First-principles data

At the HSE06 on r2SCAN+rVV10 geometries level, a 5-layer stack of WSe2 in AbA CaC AbA BaB AcA stacking (sites lettered from the bottom, anions in capitals) (remark: not checked against measurements) shows a mean on-site electrostatic potential of layer 2 with respect to that of layer 1 (layers labeled from the bottom) of 51.0 mV, a mean on-site electrostatic potential of layer 3 with respect to that of layer 2 (layers labeled from the bottom) of -44.3 mV, a mean on-site electrostatic potential of layer 4 with respect to that of layer 3 (layers labeled from the bottom) of -1.1 mV and a mean on-site electrostatic potential of layer 5 with respect to that of layer 4 (layers labeled from the bottom) of -51.4 mV.
According to rev-vdW-DF2 with spin-orbit coupling, a 4-layer stack of MoS2 in AbA BcB CbC AcA stacking (sites lettered from the bottom, anions in capitals) (remark: not checked against measurements) has a mean on-site electrostatic potential of layer 2 with respect to that of layer 1 (layers labeled from the bottom) of -53.0 mV, a mean on-site electrostatic potential of layer 3 with respect to that of layer 2 (layers labeled from the bottom) of 0.0 mV and a mean on-site electrostatic potential of layer 4 with respect to that of layer 3 (layers labeled from the bottom) of 53.0 mV.
At the HSE06 on r2SCAN+rVV10 geometries level, a 5-layer stack of WS2 in AbA BcB CaC AcA CbC stacking (sites lettered from the bottom, anions in capitals) (remark: not checked against measurements) shows a mean on-site electrostatic potential of layer 2 with respect to that of layer 1 (layers labeled from the bottom) of -41.8 mV, a mean on-site electrostatic potential of layer 3 with respect to that of layer 2 (layers labeled from the bottom) of -49.5 mV, a mean on-site electrostatic potential of layer 4 with respect to that of layer 3 (layers labeled from the bottom) of -0.5 mV and a mean on-site electrostatic potential of layer 5 with respect to that of layer 4 (layers labeled from the bottom) of -54.0 mV.
According to HSE06 on r2SCAN+rVV10 geometries, a 4-layer stack of BN in Ab Ca Bc Cb stacking (sites lettered from the bottom, anions in capitals) (remark: not checked against measurements) has a mean on-site electrostatic potential of layer 2 with respect to that of layer 1 (layers labeled from the bottom) of -90.4 mV, a mean on-site electrostatic potential of layer 3 with respect to that of layer 2 (layers labeled from the bottom) of -114.7 mV and a mean on-site electrostatic potential of layer 4 with respect to that of layer 3 (layers labeled from the bottom) of -23.4 mV.